Computed values

* Cd4HgSe2Te3 in Imm2: GGA-PBE ΔHf -0.45 eV atom⁻¹
* GeSiN2O in Cc, -1.5% biaxial strain in the (001) plane: GGA-PBE longest center-to-vertex distance in the O coordination polyhedron 1.773 Å, out-of-plane strain ε⊥ for the (001) orientation 0.301 %
* NaCu3O2 in R-3m, at 5 GPa: vdW-DF cell volume per atom 14.7 Å³ per atom
* α-Ta2C in P-3m1, +2.4% biaxial strain in the (0001) plane: GGA-PBEsol (remark: without LO-TO splitting) top zone-centre optical mode 632 cm-1
* CdF₆Li₂Zn in R3, (112̄0) plane strained biaxially by -1.5%: vdW-DF2 strain energy per atom 1.473 meV per atom, ⟨σ∥⟩ (tension positive) -1.491 GPa
* GeSe₃SnTe in P3m1: PBE+D3(BJ) ΔHf -0.19 eV atom⁻¹
* L21 FeRu₂Sn: GGA-PBE K0 194 GPa
* GeV₃Zr₁₀ in P6₃/mmc: GGA-PBE magnetic moment 0.00 μ_B/atom